First-principles data

| formula | space group | system | experiment | method | result |
|---|---|---|---|---|---|
| NaIrO2 | R-3m | - | - | r2SCANh | volume 11.0 Å³ per atom |
| FeGa2Sn | Pccn | - | - | DFT (r2SCAN) | magnetic moment 0.00 μ_B/atom |
| Mn2TiO4 spinel | Fd-3m | - | Mn2TiO4 (phase not stated): formation enthalpy -1750 kJ/mol (298 K) | r2SCAN+U | ΔEf -2.56 eV per atom |
| trigonal ordered NiHf0.5Zr0.5S3 | P-3m1 | - | - | r2SCAN+rVV10 | volume 18.6 Å³ per atom |
| rhombohedral Co3NiAlSi3 | R3 | double counting: fixed, bands: r2scan, kelvin: 600 | - | r2SCAN+DMFT at 600 K with a fixed double counting, paramagnetic | band gap of the paramagnetic state from DMFT 0.0 eV; effective mass enhancement from dynamical mean-field theory 1.27; Sommerfeld parameter γ per f.u. in dynamical mean-field theory (DMFT) 2.6 mJ/(mol K²); maximum persistent local moment μ_loc (one Cartesian component, paramagnetic DMFT) 0.07 Bohr magnetons; largest instantaneous local magnetic moment along one axis from DMFT 1.28 Bohr magnetons |
| triclinic CaNiN2 | P1 | - | - | the learned potential PET-OMATPES, at its own relaxed structure and not DFT's | volume V after geometry optimisation with a machine-learned force field 17.29 Å³ per atom; ML-potential energy of formation for structures optimised with the same potential -0.351 eV per atom; formation energy with respect to competing phases, with relaxations and energies from the same ML interatomic potential 203 meV atom⁻¹ |
| monoclinic Mo3As5 | Cm | - | - | r2SCAN+rVV10 | magnetic moment 0.00 μ_B/atom |
| orthorhombic Ba3FeWN5 | Pmma | - | - | DFT (r2SCAN) | volume 20.1 Å³ per atom |